First-principles data

Crystal; Case; Method; Remark; ⁶⁷Zn NQCC (C_Q) [MHz]
amorphous Ga-Zn-O with Ga:Zn = 1:5; "Zn atom (bonded to 4 O; 3.84 Å from the defect) at an O vacancy with one H 2.1 Å away (charge -1; as H on metal; the missing O was bonded to 1 Ga and 2 Zn; the metals nearest to the vacant site are Ga at 1.4 Å, Zn at 1.7 Å, Zn at 1.7 Å, Zn at 2.9 Å and Ga at 3.2 Å)"; HSE06 on r2SCAN geometries; "such values missed their lab check; a learned potential made the glass; metals trap two of the electrons, and in HSE06 such forms are almost never as stable as charge +1; the sign means little, as η is near 1"; 27.2